Calculated properties

When a Ca substitutional on Pb in galena (PbS) (space group Fm3̄m) is calculated with r2SCAN+rVV10, the net atomic charge of Ca from Bader analysis, defect charge state 0 is 1.52 e.